1. Hf2NiSi2 (C2/m), +2.4% biaxial strain in the (001) plane: PET-OMat-S (machine-learned potential) strain-induced change in total energy 16.46 meV atom⁻¹, avg. in-plane stress (+ = tension) 6.701 GPa
2. Ga3In3NP4As (No. 1), -0.75% (010) biaxial strain: DFT-PBEsol strain-induced change in total energy 1.109 meV atom⁻¹, avg. in-plane stress (+ = tension) -1.125 GPa
3. cubic antiperovskite SnBa3O, +3.6% (110) biaxial strain: MACE-MPA-0 (machine-learned potential) strain-induced change in total energy 19.52 meV atom⁻¹, avg. in-plane stress (+ = tension) 2.461 GPa
4. epsilon-indium monoselenide, +3.6% [11-20] uniaxial strain: rev-vdW-DF2 strain-induced change in total energy 5.433 meV atom⁻¹, uniaxial stress σ (positive in tension) 1.571 GPa
5. UCdO4 (Cmmm), +2.4% uniaxial strain along [001], other dimensions held: SCAN strain-induced change in total energy 8.359 meV atom⁻¹, uniaxial stress σ (positive in tension) 8.112 GPa
6. In5N2Sb3 (Imm2), -1.6% uniaxial strain along [010]: PET-OMAD-S (machine-learned potential) strain-induced change in total energy 1.290 meV atom⁻¹, uniaxial stress σ (positive in tension) -1.091 GPa
7. In2NiYb (No. 63), -3% strain along [010], no Poisson relaxation: MACE-MPA-0 (machine-learned potential) strain-induced change in total energy 3.751 meV atom⁻¹, uniaxial stress σ (positive in tension) -1.929 GPa
8. Sr2IrO4 (distrontium iridium tetroxide) (No. 123), under biaxial strain of -3% in the (100) plane, other dimensions fixed: MACE-MPA-0 (machine-learned potential) strain-induced change in total energy 19.36 meV atom⁻¹, avg. in-plane stress (+ = tension) -6.493 GPa
9. Ni6SiGe (P4/mmm), +2% uniaxial strain along [100], other dimensions held: DFT-PBEsol strain-induced change in total energy 4.104 meV atom⁻¹, uniaxial stress σ (positive in tension) 6.628 GPa
10. NbAlLu2O7 (No. 8), under biaxial strain of +1.6% in the (001) plane, other dimensions fixed: DFT-PBEsol strain-induced change in total energy 6.242 meV atom⁻¹, avg. in-plane stress (+ = tension) 4.712 GPa
11. AuCuK2Cl6 (No. 139), under biaxial strain of +1.5% in the (001) plane, other dimensions fixed: DFT-PBEsol strain-induced change in total energy 1.381 meV atom⁻¹, avg. in-plane stress (+ = tension) 0.855 GPa
12. beta-mercury sulfide (No. 216), -3.6% strain along [111], no Poisson relaxation: Stillinger-Weber (force field) strain-induced change in total energy 11.23 meV atom⁻¹, uniaxial stress σ (positive in tension) -4.025 GPa
13. 2H-ScCuO2 (P63/mmc), +2.4% shear strain between [1-100] and [11-20]: DFT-PBEsol strain-induced change in total energy 1.651 meV atom⁻¹, shear stress τ 1.756 GPa
14. Hf3Ta3Si4 (Amm2), +1% uniaxial strain along [100]: PET-OMAD-S (machine-learned potential) strain-induced change in total energy 0.850 meV atom⁻¹, uniaxial stress σ (positive in tension) 1.607 GPa
15. RhBa3C3N3 (No. 176), +1.6% [11-20] uniaxial strain: PET-OMat-S (machine-learned potential) strain-induced change in total energy 1.176 meV atom⁻¹, uniaxial stress σ (positive in tension) 1.044 GPa
16. Sr2AlNbO6 (strontium aluminum niobate) (No. 225), +1.2% [111] uniaxial strain: DFT-PBEsol strain-induced change in total energy 1.516 meV atom⁻¹, uniaxial stress σ (positive in tension) 3.445 GPa
17. Ti2CoCuAl4 (R-3m), +1% biaxial strain in the (11-20) plane, other dimensions held: SevenNet-l3i5 (machine-learned potential) strain-induced change in total energy 2.310 meV atom⁻¹, avg. in-plane stress (+ = tension) 2.574 GPa
18. Zn2Mg4Ba3Sb6 (No. 157), -2.4% strain along [11-20], no Poisson relaxation: PET-MAD-S 1.6 (machine-learned potential) strain-induced change in total energy 4.319 meV atom⁻¹, uniaxial stress σ (positive in tension) -1.898 GPa
19. MgCdZn4O6 (P3), +3% biaxial strain in the (0001) plane, other dimensions held: DFT-PBEsol (remark: doubtful: two programs disagree under PBEsol) strain-induced change in total energy 19.03 meV atom⁻¹
20. GaNbO4 (gallium niobate) (No. 12), -0.75% [100] uniaxial strain: PET-OMat-S (machine-learned potential) strain-induced change in total energy 0.341 meV atom⁻¹, uniaxial stress σ (positive in tension) -1.100 GPa
21. Sn2NiCuAg4 (No. 6), +1% strain along [100], no Poisson relaxation: PET-OMat-S (machine-learned potential) strain-induced change in total energy 0.472 meV atom⁻¹, uniaxial stress σ (positive in tension) 0.822 GPa
22. copper molybdate-III, under biaxial strain of +2% in the (001) plane, other dimensions fixed: DFT-PBEsol (remark: doubtful) strain-induced change in total energy 6.621 meV atom⁻¹, avg. in-plane stress (+ = tension) 5.800 GPa
23. Cu3CoTi4 (No. 107), -1.6% (001) biaxial strain: EAM (force field) strain-induced change in total energy 1.554 meV atom⁻¹, avg. in-plane stress (+ = tension) -1.028 GPa
24. SnAs4Se7 (No. 164), -1.2% [11-20] uniaxial strain: r2SCAN+rVV10 strain-induced change in total energy 0.942 meV atom⁻¹, uniaxial stress σ (positive in tension) -1.051 GPa
25. SnZnCu2S3Se (No. 9), +1% (001) biaxial strain: PET-MAD-S 1.6 (machine-learned potential) strain-induced change in total energy 1.248 meV atom⁻¹, avg. in-plane stress (+ = tension) 1.008 GPa
26. Li2HgGeS2Se2 (Fmm2), +2% biaxial strain in the (001) plane: DFT-PBEsol strain-induced change in total energy 2.995 meV atom⁻¹, avg. in-plane stress (+ = tension) 1.041 GPa
27. wurtzite indium antimonide, +2.4% [0001] uniaxial strain: SCAN strain-induced change in total energy 4.821 meV atom⁻¹, uniaxial stress σ (positive in tension) 2.021 GPa
28. MnFeCo2Ni (Fmm2), +2.4% biaxial strain in the (001) plane, other dimensions held: SevenNet-0 (machine-learned potential) (remark: doubtful: it relaxed to a cell whose proportions differ from the given one's by over 8%) strain-induced change in total energy 19.43 meV atom⁻¹, avg. in-plane stress (+ = tension) 9.652 GPa
29. Y5Cu4Ga (P4/mmm), +2.4% uniaxial strain along [001], other dimensions held: DFT-r2SCAN (remark: doubtful) strain-induced change in total energy 4.674 meV atom⁻¹
30. Y2Ir6B (Fm-3m), +2% biaxial strain in the (001) plane: DFT-r2SCAN (remark: doubtful) strain-induced change in total energy 14.37 meV atom⁻¹
31. Ge4SeTe3 (No. 26), +3% (001) biaxial strain: r2SCAN+rVV10 strain-induced change in total energy 13.70 meV atom⁻¹, avg. in-plane stress (+ = tension) 2.610 GPa
32. Pd2Zn3 (P-3m1), +1% biaxial strain in the (0001) plane: SevenNet-0 (machine-learned potential) strain-induced change in total energy 1.588 meV atom⁻¹, avg. in-plane stress (+ = tension) 1.538 GPa